Simulation summary

crystal & space group & method & result \\
\hline
MoPrC$_2$ & Pnma & r2SCAN, from the Fermi surface & directionally averaged Drude plasma energy 2.72 eV \\
La2Os2I & P63/mmc & r2SCAN+rVV10, from the Fermi surface & directionally averaged Drude plasma energy 2.19 eV \\
Pt$_2$BiO$_4$ & I4$_1$/a & r2SCAN, from the Fermi surface & directionally averaged Drude plasma energy 2.50 eV \\
Cu$_2$MnP$_2$ & P-3m1 & r2SCAN, from the Fermi surface & directionally averaged Drude plasma energy 5.59 eV \\
VHfGe & I4/mmm & r2SCAN, from the Fermi surface & directionally averaged Drude plasma energy 3.23 eV \\
Ba4CdGe6 & P-6m2 & PBE, from the Fermi surface & directionally averaged Drude plasma energy 1.87 eV \\
Pt$_2$Y$_3$ & R-3 & r2SCAN, from the Fermi surface & directionally averaged Drude plasma energy 1.82 eV \\
Ni$_3$BiS$_3$ & C2 & r2SCAN, from the Fermi surface & directionally averaged Drude plasma energy 1.81 eV \\
La$_2$C$_2$I & C2/c & r2SCAN, from the Fermi surface & directionally averaged Drude plasma energy 2.65 eV \\
SnZnY & P6$_3$/mmc & r2SCAN, from the Fermi surface & directionally averaged Drude plasma energy 2.21 eV \\
Pt$_4$Mn$_2$P & I4/mmm & r2SCAN, from the Fermi surface & directionally averaged Drude plasma energy 3.89 eV \\
Al$_5$NaGe & I4/mmm & r2SCAN+rVV10, from the Fermi surface & directionally averaged Drude plasma energy 6.07 eV \\
Ti3Ni5P4 & Pm & r2SCAN, from the Fermi surface & directionally averaged Drude plasma energy 1.56 eV \\
SnTiHf & P6$_3$/mmc & r2SCAN, from the Fermi surface & directionally averaged Drude plasma energy 1.60 eV \\
Tl$_5$Ca$_2$N & P-3m1 & r2SCAN+rVV10, from the Fermi surface & directionally averaged Drude plasma energy 4.10 eV \\
Sc2ZrSi2 & P4/mbm & r2SCAN, from the Fermi surface & directionally averaged Drude plasma energy 2.72 eV \\
Al$_{20}$Ti$_{36}$N$_{21}$ & P3m1 & r2SCAN, from the Fermi surface & directionally averaged Drude plasma energy 3.16 eV \\
PbAl$_2$Mg$_2$C$_2$ & P-3m1 & r2SCAN+rVV10, from the Fermi surface & directionally averaged Drude plasma energy 5.14 eV \\
Cd$_4$Zr$_3$Sc & Im-3m & PBE, from the Fermi surface & directionally averaged Drude plasma energy 2.66 eV \\
Cu$_2$YSi$_2$ & I4/mmm & r2SCAN+rVV10, from the Fermi surface & directionally averaged Drude plasma energy 5.07 eV \\
Ac3Cu2Ge4 & C2/m & r2SCAN, from the Fermi surface & directionally averaged Drude plasma energy 2.61 eV \\
SrRa & Pm-3m & r2SCAN, from the Fermi surface & directionally averaged Drude plasma energy 2.30 eV \\
NiTa$_4$Si & I422 & a sum over the Fermi surface (r2SCAN on LDA's structure, without spin-orbit coupling) & directionally averaged Drude plasma energy 2.05 eV; smallest unscreened plasma frequency for any polarisation direction 1.91 eV; largest principal value of the plasma frequency tensor 2.30 eV; rms Fermi velocity 2.22 10⁵ m/s; resistivity–MFP product 29.3 10⁻¹⁶ Ω m²; ρλ along the best axis 23.2 10⁻¹⁶ Ω m² \\
CaAuSi & P63/mmc & r2SCAN+rVV10, from the Fermi surface & directionally averaged Drude plasma energy 5.18 eV \\